Simulation summary

silver difluoride (AgF₂) [I4/mcm], (101) face, 3.7 Å slab by vdW-DF-cx -> surface formation energy 0.42 J/m2
InGaWO₆ [P4̄2₁m], (100) face, 4.7 Å slab by PET-OMat-S (machine-learned potential) -> surface formation energy 0.90 J/m2
CaZn₃Ga [I4mm], (100) face, 4.2 Å slab by MACE-MPA-0 (machine-learned potential) -> surface formation energy 0.79 J/m2
NiAu₅Cu₆ [Cmmm], (010) face, 17.5 Å slab by HISS (remark: doubtful: it includes the strain energy of another functional's geometry) -> surface formation energy 1.21 J/m2
Pt₂Pd₃Zn₂ [C2/m], (100) face, 13.1 Å slab by DFT-HSE06 (remark: doubtful: it includes the strain energy of another functional's geometry) -> surface formation energy 1.65 J/m2
BaSrPBr [R3m], (11-20) surface, 9.0 Å film by DFT-PBEsol -> surface formation energy 0.64 J/m2
CsH₂I [Pmmn], (010) face, 11.1 Å slab by PET-OMat-S (machine-learned potential) -> surface formation energy 0.10 J/m2
Ni₆In₂C [Fm3̄m], (111) face, 8.6 Å slab by DFT-HSE06 (remark: doubtful: it includes the strain energy of another functional's geometry) -> surface formation energy 1.48 J/m2
YPd₆Zn₅ [Cmmm], (010) face, 6.2 Å slab by DFT-HSE06 (remark: doubtful: it includes the strain energy of another functional's geometry) -> surface formation energy 1.32 J/m2
TiVO₄ [Pmma], (100) face, 3.8 Å slab by DFT-r2SCAN -> surface formation energy 0.57 J/m2
In3Ga2AsSb4 [Imm2], (100) surface, 8.9 Å film by HISS (remark: doubtful: it includes the strain energy of another functional's geometry) -> surface formation energy 0.52 J/m2
MgCu₂SiSe₃Te [Cm], (010) face, 8.2 Å slab by PET-OMat-S (machine-learned potential) -> surface formation energy 0.41 J/m2